Calculated properties

Crystal  Symmetry  System  Method  Remark  Result
NaAlAs  #12  -  r2SCAN  -  Al-site bond length averaged over the 4 nearest neighbours 2.567 Å
AgFeS2  #194  -  PBEsol  -  mean density of states in a window of roughly ±0.2 eV centred on EF 0.936 states/eV per atom; spin polarisation near the Fermi level -90.64 %; largest local spin magnetic moment μ_spin 0.899 Bohr magnetons
ZrNbSi4C6  #25  -  mTASK  -  mean density of states in a window of roughly ±0.4 eV centred on EF 0.159 states/eV per atom
In5Ga2As7  #160  -  PBEsol  -  bulk elastic modulus 58 GPa
Ca2CoPt3  #12  -  HISS  -  mean density of states in a window of roughly ±0.4 eV centred on EF 0.361 states/eV per atom; largest local spin magnetic moment μ_spin 2.012 Bohr magnetons
Mg8SnSi3O16  #6  -  r2SCAN  -  volume 10.7 Å³ per atom
HfNi2As2  I4/mmm  -  rSCAN  -  mean density of states in a window of roughly ±0.2 eV centred on EF 0.503 states/eV per atom
Pd3Cu2In2  #166  -  r2SCAN+SOC  -  mean density of states in a window of roughly ±0.2 eV centred on EF 0.341 states/eV per atom
Sc2RuRhCo4C2  #139  -  PET-OMat-S (machine-learned potential)  -  volume 11.9 Å³ per atom
Ni2Co7  #71  -  r2SCAN  -  formation energy per atom -0.02 eV atom⁻¹
MnFe2In3  P4/mmm  -  r2SCAN  not the ground state; doubtful: it relaxed to a cell whose proportions differ from the given one's by over 8%  second-order elastic constant C13 48.34 GPa; second-order elastic constant C33 126.3 GPa; second-order elastic constant C44 46.05 GPa; largest local spin magnetic moment μ_spin 3.789 Bohr magnetons; orbital contribution to the magnetic moment of the most magnetic element 0.009 Bohr magnetons; ν_VRH 0.277
Hg3Zn5S6Te2  #156  uniaxial strain ε = -0.5% along [0001]  r2SCAN  -  average Poisson strain 0.150 %